Simulation summary

crystal & symmetry & case & functional & d_max from Hg to its first coordination shell [Å] & volumetric strain [%] \\
\hline
HgSnSe & Cmme, No. 67 & P = 6 GPa & r2SCAN & 3.337 & -13.17 \\